C (space group Fd-3m), Zn on C's site, in its lowest form at each charge | hybrid DFT (HSE06) (remark: the spin is unsure) | transition level above the valence band top at a hydrostatic volume change of -1.5% (0/-1) 1.961 eV | transition level above the valence band top at a hydrostatic volume change of +1.5% (0/-1) 1.943 eV | transition level above the valence band top at -2% biaxial strain in the (001) plane in the most favourable orientation (0/-1) 1.934 eV | transition level above the valence band top at +2% biaxial strain in the (001) plane in the most favourable orientation (0/-1) 1.635 eV | transition level above the valence band top at -1% strain under uniaxial stress along [110] in the most favourable orientation (0/-1) 1.867 eV | transition level above the valence band top at +1% strain under uniaxial stress along [110] in the most favourable orientation (0/-1) 1.930 eV
V_N near the interface of SiO2 and Si3N4, with SiO2 on top, interface 2, depth 5.0 Å into a-Si3N4, 3 silicon neighbors | hybrid DFT (HSE06) (remark: one site in one model; one charge is only metastable; the glass itself may hold the carrier; not converged with the cell's size; this method missed its lab check) | vertical level above valence band of amorphous Si3N4 (charge -2 to -3) 5.18 eV | relaxation energy after the vertical transition (charge -2 to -3) 0.54 eV | vertical level above valence band of amorphous Si3N4 (charge -3 to -2) 3.78 eV | relaxation energy after the vertical transition (charge -3 to -2) 0.87 eV | mass-weighted displacement ΔQ between the charge states (-2/-3) 3.1 amu^½ Å
gaseous SiH2(NH2)2, name: diaminosilane | B2GP-PLYP-D3(BJ)//ωB97X-D3(BJ) (remark: not checked against measurements) | vertical ionization energy 9.62 eV | adiabatic ionization energy 8.97 eV
oxidative addition RhH(CO)3(g) + SiH2Cl2(g) → RhH(SiH2Cl)Cl(CO)3(g) | ωB97X-D3(BJ) | Hirshfeld charge on the Rh in the product 0.22 e